{"formula": "Mg6ZnSe3Te4", "sg": "R3m", "xc": "HSE06 hybrid DFT", "ρ [g/cc]": 3.811, "average nearest-neighbor distance ⟨dNN⟩ [Å]": 2.639, "a [Å]": 4.380, "c [Å]": 75.41, "mean bond length between the Zn site and its 4 nearest neighbours [Å]": 2.629}
{"formula": "Ga2PN", "sg": "P-4m2", "xc": "LC-ωPBE", "calculated Eg^dir [eV]": 5.061}
{"formula": "ZrTaC2", "sg": "P4mm", "case": "at the lattice parameters of TiTaC2", "xc": "r2SCAN meta-GGA", "ρ(300 K) [μΩ·cm]": 15}
{"formula": "Y2GaGe", "sg": "Amm2", "xc": "r2SCAN meta-GGA", "electron-phonon mass enhancement parameter λ": 0.339, "electronic mean free path ℓ at 300 K [nm]": 5.331}
{"formula": "YScO3 (yttrium scandate)", "sg": "Imma", "case": "under 15 GPa pressure", "xc": "vdW-DF3-opt1", "volume per atom [A^3/atom]": 11}
{"formula": "SrAl2P2", "sg": "R-3m", "case": "at the lattice parameters of SrIn2P2", "xc": "PBEsol+D3(BJ)", "frequency of the lowest Γ-point optical mode (negative values denote imaginary frequencies) [cm-1]": 107.8}
{"formula": "AlTe", "sg": "R3m", "case": "at 8 GPa", "xc": "rev-vdW-DF2", "frequency of the lowest Γ-point optical mode (negative values denote imaginary frequencies) [cm-1]": 52.82, "average lattice thermal conductivity at 300 K [W/m-K]": 7.980, "κL along the c axis at 300 K [W/m-K]": 7.517, "directionally averaged lattice thermal conductivity at 300 K without isotope scattering [W/m-K]": 8.237}
{"formula": "YRu", "sg": "P6_3/mmc", "xc": "optPBE-vdW", "volume per atom [A^3/atom]": 23}
{"formula": "NaLiH2S2", "sg": "C2", "xc": "PBEsol+D3(BJ)", "effective mass of electrons [m_0]": 0.44}
{"formula": "Z-phase TaCrN", "sg": "P4/nmm", "xc": "MACE-MPA-0 (machine-learned potential)", "compression modulus [GPa]": 267}
{"formula": "Mo2Ru3Ni", "sg": "P-6m2", "xc": "GAM", "calculated VBM–CBM gap [eV]": 0.0}
{"formula": "Mg6Ga2N", "sg": "Fm-3m", "xc": "MS0", "DOS within ~0.2 eV of EF [states/eV per atom]": 0.425}